Compound; Symmetry; System; Method; Remark; Result
RhLi3O4; Cmmm; +1% equibiaxial strain in (010); revPBE0; -; calculated band gap 3.0 eV
Zn2LaSb; P4/mmm; -; vdW-DF-C09; doubtful: it includes the strain energy of another functional's geometry; formation energy -0.4 eV per atom
dimagnesium carbide; Fm-3m; +1.5% equibiaxial strain in (110); DFT-PBEsol; -; volume 14 Å³ per atom
ZnPbS2; Pmn2_1; -; AK13; -; hole mass (harmonic mean over directions) 0.432 m_e
ordered Ti0.25Zr0.75; Pm-3m; -; DFT-PBEsol; -; volume 21 Å³ per atom
NbTiSi2; Immm; -; OFR2; -; "density of states within about 0.2 eV of the Fermi level 0.456 states/eV per atom; mean Fermi velocity 5.555 10⁵ m/s"
Mg2ZnO3; P-3m1; -; DFT (r2SCAN); doubtful; "mean lattice thermal conductivity at 300 K 12.55 W/(m K); lattice thermal conductivity along the c axis at 300 K 9.159 W/(m K)"
Cs2SeF2BrCl3; Fmm2; -; r²SCAN+D3(BJ)-ATM; -; formation energy -1.7 eV per atom